DFT results

HSE06 ΔSCF on r²SCAN+rVV10 geometries gives a surface Zr atom (bonded to 6 O, and to Cl of the adsorbate; 1.3 Å below the adsorbate-free surface's top heavy atom; one of 2 alike) beside reacted SiH3Cl (split into SiH3 (on O) and Cl (on Zr)) on pristine monoclinic ZrO2(-111) (θ = 0.75 nm⁻²) (remark: its lab check passed, but had no case like this; other products may be lower; less sure for a transition metal in a compound) a Zr 3d5/2 BE shift from the substrate signal of 0.07 eV.